tetragonal Cd2TeSe (#115), (112) surface by r²SCAN+rVV10 => γ_surf 0.40 J/m^2
PtIn3 (Immm), (011) surface by r2SCAN meta-GGA => γ_surf 0.76 J/m^2
monoclinic Ta6C5 (#12), (10-1) surface by r2SCAN meta-GGA => γ_surf 2.03 J/m^2
orthorhombic ZrScMnS4 (#74), (011) surface by r2SCAN meta-GGA => γ_surf 0.74 J/m^2
Cs3Sb2I9 (P-3m1), (10-12) surface by r2SCAN meta-GGA => γ_surf 0.09 J/m^2
KMgH3 (Pm-3m), (310) surface by r2SCAN meta-GGA => γ_surf 0.58 J/m^2
tetragonal InSc2Ba3NaAs2O5 (#119), (116) surface by r2SCAN meta-GGA => γ_surf 0.87 J/m^2
triclinic MoIr2CrO10 (#1), (10-1) surface by r2SCAN meta-GGA => γ_surf 1.01 J/m^2
orthorhombic AlCo3Mn2 (#65), (021) surface by r2SCAN meta-GGA => γ_surf 2.22 J/m^2
cubic Al3MnCa2 (#212), (211) surface by r2SCAN meta-GGA => γ_surf 1.02 J/m^2
hexagonal HgRb2P (#194), (10-10) surface by r²SCAN+rVV10 => γ_surf 0.31 J/m^2
B1 AgBr, (211) surface by r2SCAN meta-GGA => γ_surf 0.24 J/m^2
tetragonal Sn4Pd3Fe2Ti4 (#137), (103) surface by r2SCAN meta-GGA => γ_surf 1.60 J/m^2
Co2O3 (R-3c), (10-14) surface, no spin by r2SCAN meta-GGA => γ_surf 2.49 J/m^2
InGe2Sb (I-42d), (116) surface by r²SCAN+rVV10 => γ_surf 0.71 J/m^2
HP3-SiS2, (112) surface by r2SCAN meta-GGA => γ_surf 0.66 J/m^2
cubic PbHgPd2 (#225), (331) surface by r2SCAN meta-GGA => γ_surf 0.73 J/m^2
V3CoNi2Si3 (Amm2), (131) surface by r2SCAN meta-GGA => γ_surf 2.36 J/m^2
Fr3KPt2BiSb3 (Pmn21), (011) surface by r²SCAN+rVV10 => γ_surf 0.27 J/m^2
tetragonal CoFe3Y2Si4 (#129), (106) surface by r2SCAN meta-GGA => γ_surf 1.64 J/m^2
rhombohedral AlGa4Cu3V12N4 (#146), (0001) surface by DFT (PBEsol) => γ_surf 2.68 J/m^2
monoclinic HfFe2CuC2O4F12 (#15), (100) surface by r²SCAN+rVV10 => γ_surf 0.41 J/m^2
Pd2Si (P-62m), (10-10) surface by r2SCAN meta-GGA => γ_surf 1.54 J/m^2
monoclinic SnTl4S4 (#12), (101) surface by r²SCAN+rVV10 => γ_surf 0.29 J/m^2
cubic NbYSrBaO6 (#216), (311) surface by r2SCAN meta-GGA (remark: perhaps lowered by a distortion) => γ_surf 1.22 J/m^2
orthorhombic Mo2NiLiN4 (#57), (102) surface by DFT (PBEsol) => γ_surf 1.89 J/m^2
orthorhombic Hf2Si (#62), (110) surface by r2SCAN meta-GGA => γ_surf 2.04 J/m^2
orthorhombic BeNa2O2 (#72), (010) surface by r2SCAN meta-GGA => γ_surf 0.68 J/m^2
HgSnS (P21/m), (10-2) surface by r²SCAN+rVV10 => γ_surf 0.28 J/m^2
tetragonal Cd2PF (#141), (100) surface by r²SCAN+rVV10 => γ_surf 0.60 J/m^2
La3MnFe2C6 (Amm2), (100) surface by r2SCAN meta-GGA => γ_surf 1.42 J/m^2
hexagonal Ru2FeB (#194), (10-14) surface by r2SCAN meta-GGA => γ_surf 2.77 J/m^2